Computed values

r²SCAN run on CaAlBO4 (space group I-4) finished: enthalpy of formation = -3.10 eV per atom
HSE06+D3 run on In2(NH2)S2Cl (space group Pmmn, No. 59) finished: enthalpy of formation = -0.65 eV per atom
r²SCAN run on GdLuAcO3N (space group Pnma, No. 62) finished: enthalpy of formation = -3.11 eV per atom
r²SCAN run on MgPd2Ga (space group P63/mmc) finished: enthalpy of formation = -0.64 eV per atom
r²SCAN run on Sc8B8N3Cl (space group P3m1, No. 156) finished: enthalpy of formation = -1.34 eV per atom
r²SCAN run on GaReO5 (space group Pnma) finished: enthalpy of formation = -1.70 eV per atom
r2SCAN+U+rVV10 run on MnMoO4 (manganese molybdate) (space group R-3, No. 148) finished: enthalpy of formation = -1.95 eV per atom [measured: MnMoO4 (C2/m): formation enthalpy = -1192 kJ/mol, or -2.059 eV/atom (298 K)]
r²SCAN run on LiBC (lithium borocarbide) (space group Cmce, No. 64) finished: enthalpy of formation = -0.24 eV per atom
r2SCAN+U run on CaV4O8 (space group Cm, No. 8) finished: enthalpy of formation = -2.60 eV per atom
r²SCAN run on Zr3Ti3BBi2 (space group P-62m, No. 189) finished: enthalpy of formation = -0.48 eV per atom
r²SCAN run on Ba2Pt4CuSb3 (space group C2) finished: enthalpy of formation = -0.81 eV per atom
r²SCAN run on BaMg2Pt3 (space group P6/mmm, No. 191) finished: enthalpy of formation = -0.81 eV per atom